HISS+SOC gives the (010) surface of RuSbAs [P21/c] (12.8 Å film) (remark: doubtful: it includes the strain energy of another functional's geometry) a surface energy γ of 1.38 J/m^2. r²SCAN gives a neutral Ge vacancy (4-fold site) in Y2Pt4Ge3Si [P-4m2] (30-atom cell) an average displacement of first-nearest-neighbor atoms away from the defect site of -0.150 Å and a displacement d_max of the most displaced host atom of 0.151 Å.